DFT results

With rev-vdW-DF2, we obtain for solid Fe(tmeda)(hfac)2 (2 formula units per primitive cell of the C2/c molecular crystal) (remark: this method missed its lab check on differences between like compounds; this functional's sublimation energies depend on the pseudopotentials) a ΔH_sub(298 K) of 120.0 kJ/mol.